DFT results

HSE06 on r2SCAN geometries run on Si (Fd-3m), Ag on Si's site at the 90° Shockley partial, Burgers vector 1/6⟨112⟩, line along ⟨110⟩, glide plane (111), core structure: glide set, with the double-period reconstruction, one defect per 15.4 Å of line (remark: not checked against measurements) finished: most stable charge state at the dislocation core with the Fermi level at mid-gap = -1 e, ground-state charge of the defect in bulk material away from the dislocation, EF at the middle of the band gap = 0.00 e, ε(+1/0) − E_VBM,bulk at the core = 0.28 eV, ε(0/-1) − E_VBM,bulk at the core = 0.40 eV, ε(+1/0) − E_VBM in the bulk = 0.16 eV, ε(0/-1) − E_VBM in the bulk = 0.78 eV